Calculated properties

| compound | symmetry | experiment | method | result |
|---|---|---|---|---|
| SrRa2I6 | P-3m1, no. 164 | - | r2SCAN+rVV10 | crystal density 5.09 g/cm³; energy above the lowest-energy combination of other phases 49 meV atom⁻¹; energy of cohesion 3.54 eV atom⁻¹ |
| SrZnAs2 | Imm2 | - | r2SCAN+rVV10 | crystal density 5.54 g/cm³; energy above the lowest-energy combination of other phases 15 meV atom⁻¹; energy of cohesion 3.28 eV atom⁻¹; Fermi-level density of states 0.03 per eV per atom |
| SnZnAg2O4 | Pna2_1, no. 33 | - | r2SCAN+rVV10 | crystal density 6.66 g/cm³; energy above the lowest-energy combination of other phases 168 meV atom⁻¹; energy of cohesion 3.90 eV atom⁻¹ |
| SnPbS2 | Pmc2_1, no. 26 | SnPbS2 (teallite, Pnma): density = 6.36 g/cm³ | DFT (r2SCAN) | crystal density 6.21 g/cm³; energy above the lowest-energy combination of other phases -1 meV atom⁻¹; energy of cohesion 3.57 eV atom⁻¹ |
| SnSrLi2S4 | I-42m, no. 121 | density = 3.296 g/cm³ (tetragonal, calculated from X-ray cell) | DFT (PBEsol) | crystal density 3.34 g/cm³ |
| W3Sr2Rb2O12 | C2, no. 5 | - | DFT (r2SCAN) | crystal density 5.06 g/cm³; energy above the lowest-energy combination of other phases 51 meV atom⁻¹; energy of cohesion 5.97 eV atom⁻¹ |
| AgMg2Ca | Pnma, no. 62 | - | DFT (r2SCAN) | crystal density 3.32 g/cm³; energy above the lowest-energy combination of other phases -4 meV atom⁻¹; energy of cohesion 2.31 eV atom⁻¹; Fermi-level density of states 0.37 per eV per atom |
| SnGd2S2I4 | C2/m, no. 12 | - | r2SCAN+rVV10 | crystal density 5.44 g/cm³; energy of cohesion 4.07 eV atom⁻¹ |
| Si2CN4 | Aea2, no. 41 | - | DFT (r2SCAN) | crystal density 2.23 g/cm³; energy above the lowest-energy combination of other phases 85 meV atom⁻¹; energy of cohesion 5.93 eV atom⁻¹ |
| In4Au4Ba | I422, no. 97 | - | DFT (r2SCAN) | crystal density 9.63 g/cm³; energy above the lowest-energy combination of other phases 79 meV atom⁻¹; energy of cohesion 3.25 eV atom⁻¹; Fermi-level density of states 0.27 per eV per atom |
| AgLa3GeO7 | P6_3, no. 173 | - | DFT (r2SCAN) | crystal density 6.70 g/cm³; energy of cohesion 5.98 eV atom⁻¹ |
| CdSb-type zinc monoantimonide | - | density = 6.33 g/cm³ (orthorhombic, 298 K) | DFT (r2SCAN) | crystal density 6.35 g/cm³; energy above the lowest-energy combination of other phases 1 meV atom⁻¹; energy of cohesion 2.08 eV atom⁻¹ |
| AgAcBaO3 | Pmmn, no. 59 | - | DFT (r2SCAN) | crystal density 7.43 g/cm³; energy above the lowest-energy combination of other phases 92 meV atom⁻¹; energy of cohesion 5.26 eV atom⁻¹ |
| Rh5CdZnIn37 | P4 | - | DFT (r2SCAN) | crystal density 7.67 g/cm³; energy above the lowest-energy combination of other phases 23 meV atom⁻¹; energy of cohesion 2.85 eV atom⁻¹; Fermi-level density of states 0.38 per eV per atom |
| GaBiO3 | Cm, no. 8 | - | DFT (r2SCAN) | crystal density 8.33 g/cm³; energy above the lowest-energy combination of other phases 28 meV atom⁻¹; energy of cohesion 4.40 eV atom⁻¹ |
| Hg2LuLa | P4/mmm, no. 123 | - | DFT (PBE) | crystal density 10.99 g/cm³; energy above the lowest-energy combination of other phases 2 meV atom⁻¹; energy of cohesion 2.67 eV atom⁻¹; Fermi-level density of states 0.95 per eV per atom |